Calculations on the band of the symmetric Si-C stretch of CH3 bonded to Si (mixed with the symmetric Si-O stretch of O bonded to two Si; motion of the slab's own bonds; one mode per cell) at the reacting site after the step O-H* + SiMe3(OEt) → O-SiMe3* + EtOH on a-SiO2 (4.1 OH/nm²) (1.5 nm² cell) with rev-vdW-DF2 (remark: such values missed their lab check in r2SCAN+rVV10; one small patch, and a learned potential made the glass; the product may have lower forms; less sure, as it couples to atoms that were held) yield an ω_harm of 577 1/cm.